First-principles data

Crystal & Space group & Functional & Remark & E$_{mix}$ (ref. MgHfPt$_{2}$Sb$_{2}$ and MgHfPt$_{2}$As$_{2}$, both I$\bar{4}$2d) [meV per atom] \\
\hline
monoclinic Mg$_{2}$Hf$_{2}$Pt$_{4}$SbAs$_{3}$ & C2, monoclinic & mBEEF & doubtful: it includes the strain energy of another functional's geometry & 13.49 \\